{"compound": "In2Te3Se2", "space_group": "Cm", "method": "r2SCAN+rVV10", "computed Kane energy at the minimum direct band gap [eV]": 1.88}
{"compound": "KInBr2", "space_group": "P21/m", "system": "gap: HSE06, wavelength: 589, thickness: 500", "method": "r2SCAN+rVV10", "computed Kane energy at the minimum direct band gap [eV]": 6.46}
{"compound": "SrSb2Te10", "space_group": "C2221", "method": "DFT (r2SCAN)", "computed Kane energy at the minimum direct band gap [eV]": 0.08}
{"compound": "GaPHI", "space_group": "P3m1", "method": "r2SCAN+rVV10", "computed Kane energy at the minimum direct band gap [eV]": 0.51}
{"compound": "W5Si3Te3Se7S6", "space_group": "Pm", "system": "gap: HSE06, wavelength: 589, thickness: 500", "method": "r2SCAN+rVV10", "computed Kane energy at the minimum direct band gap [eV]": 0.90}
{"compound": "Na4CaBi2", "space_group": "I-42d", "method": "DFT (r2SCAN)", "computed Kane energy at the minimum direct band gap [eV]": 3.46}
{"compound": "Zn4Sn2SeS3Cl8", "space_group": "P2/c", "method": "r2SCAN+rVV10", "computed Kane energy at the minimum direct band gap [eV]": 0.48}
{"compound": "Cu6Ge2HI6Br", "space_group": "P3m1", "method": "DFT (r2SCAN)", "computed Kane energy at the minimum direct band gap [eV]": 3.78}